DFT results

C24H22Cl2N4O6 (space group P-1) by r²SCAN+rVV10 → shear modulus μ 5.1 GPa, Young's modulus (Y) 13.8 GPa, transverse contraction ratio 0.37, volumetric mass density 1.62 g/cm3, hydrostatic bulk modulus 16.1 GPa, A_U 7.4